Computed values

| compound | system | method | remark | result |
|---|---|---|---|---|
| gas-phase DEA reaction WSF4 + e⁻ → WSF3 + F⁻ | - | CCSD(T)//ωB97X-D3(BJ) | not checked against measurements | thermochemical threshold at 0 K 2.06 eV |
| amorphous Si3N4 with areal densities of 4.3 × 10¹⁴ NH2/cm² and 4.3 × 10¹⁴ NH/cm² | intact adsorbed AlMe2Cl, coverage 0.86 × 10¹⁴ cm⁻² | r2SCAN on r2SCAN+rVV10 geometries | one small patch, and a learned potential made the glass; the surface is metastable, as it has a lower form | vacuum level (VL) shift due to the adsorbate, referenced to the adsorbate-free surface 1.11 eV |
| the reaction CH3C(CH3)NC* → CH3C(CH2)NC* + H* on Ni/Si-terminated NiSi(111) precovered with 13.0 Si per nm² | 1.16 nm² cell | r2SCAN+rVV10//rev-vdW-DF2 | the same calculation in rev-vdW-DF2 missed its lab check on clean surfaces' barriers; the surface itself rearranges | reverse activation barrier from the separately adsorbed products 1.05 eV |
| bond cleavage in MoCl5* yielding MoCl4* and Cl* on the Mo/N-terminated (001) facet of β-phase Mo2N | - | harmonic transition-state theory on optB88-vdW//rev-vdW-DF2 | the same calculation in rev-vdW-DF2 missed its lab check on barriers; it probably has a faster way to split | log10 kf(200 °C) in s⁻¹ 9.8; log10 kf(300 °C) in s⁻¹ 10.3; log10 kf(400 °C) in s⁻¹ 10.7; common logarithm of the rate constant of the back reaction in s⁻¹ per site, at 300 °C and unit coverages 0.2; log10 of the reactive sticking probability at 300 °C 0.0 |